First-principles data

We ran r2SCAN+rVV10 on Ir adatom on free-standing single-layer 1H-MoS$_2$ containing three empty S columns about one ring (at its final position after adsorption) (remark: this method missed its lab check) and found that its atom-to-midplane distance of the sheet is 1.41 Å.

When an O atom (bonded to 2 Ga and 1 Zn; 3.87 Å from the defect) at interstitial H (charge -1; as H on metal; nearest metals Zn at 1.7 Å, Zn at 1.7 Å, Ga at 2.8 Å, Zn at 3.4 Å and Ga at 3.5 Å) in InGaZnO$_4$ in the amorphous state is calculated with DFT (r2SCAN) (remark: not checked against measurements; a learned potential made the glass; usually not the lowest form at this charge; includes a lasting rearrangement of the glass; without the cell's charged background, about 0.2 eV higher per unit of positive charge; with the core hole its sign may differ), the initial-state O 1s core-level shift (CLS) from the mean O binding energy in the defect-free film is 0.13 eV and the defect-induced initial-state shift in the O 1s binding energy of the same atom is 0.09 eV.